Simulation summary

Crystal & Space group & Case & Method & Remark & net spin magnetic moment m_s at defect charge -1 [μB] \\
\hline
monoclinic HfO2 & P21/c & Sc on Hf's site next to Sr on Hf's site & HSE06 & the host may rearrange around Sc_Hf–Sr_Hf(-1) & 0 \\